Simulation summary

Calculations on wurtzite indium phosphide(101̄0) surface (10.8 Å slab) with DFT-PBE yield an electron affinity of 4.35 eV. Experimentally, InP (F-43m) has an electron affinity of 4.4 eV (300 K).
With LAK, we obtain for ordered PbTe₀.₅S₀.₅ (P4/mmm) (remark: doubtful: the cell and its end members may not have kept one structure) an energy of mixing from PbTe and PbS in the Fm-3m structure of 89.65 meV/atom.
With revPBE, we obtain for an oxygen dopant on a germanium site (O(Ge)) in ordered Si₀.₅Ge₀.₅ (R3̄m) (1 of 14 replaced) (remark: doubtful: it includes the strain energy of another functional's geometry) a substitution energy of -0.81 eV.
With PET-MAD-S 1.6 (machine-learned potential), we obtain for V₂TaC₃ (Immm) a transverse speed of sound in a polycrystal of 3.799 km/s and an elastic Debye temperature of 589.5 K.
With DFT-PBEsol, we obtain for rutile titanium dioxide(110) surface (13.1 Å slab) an electron affinity of 5.34 eV. When TiO2 (rutile, P42/mnm) is measured, the electron affinity is 4 eV.
Calculations on the (100) surface of HfO2 (Pca21) (7.9 Å film) with HSE06@PBE yield an electron affinity of 2.42 eV. In the lab, HfO2 (phase not stated) shows an electron affinity of 2.5 eV.
With PET-OMat-S (machine-learned potential), we obtain for Al₉Nb₂Ti (C2/m) an energy of formation of -0.41 eV per atom.
With DFT-PBE, we obtain for a neutral zirconium-on-titanium antisite (Zr(Ti)) in ordered PbZr₀.₅Ti₀.₅O₃ (Imm2) (periodic cell with 40 atoms) a mean outward shift of the defect site's first shell of neighbours of 0.083 Å and a largest shift of a host atom of 0.125 Å.
Calculations on NbVCN (R3m) with AM05 yield a density of states within about 0.4 eV of the Fermi level of 0.461 states/eV per atom.
Calculations on silver indium selenide(100) surface (P4/nmm) (3.9 Å slab) with DFT-PBEsol yield a surface energy of 0.17 J/m².
Calculations on ordered Cd₀.₅Hg₀.₅S₀.₅Te₀.₅ (R3m) with Stillinger-Weber (force field) yield a shear modulus (Hill average) of 20.70 GPa, a Young's modulus (Hill average) of 54.71 GPa, an elastic constant C11 of 79.92 GPa, an elastic constant C12 of 38.36 GPa, an elastic constant C13 of 34.36 GPa and an elastic constant C33 of 85.63 GPa.
Calculations on ordered Sc₀.₅Al₀.₂₅In₀.₂₅N (Cmmm) with optB88-vdW yield an energy of formation of -1.54 eV per atom.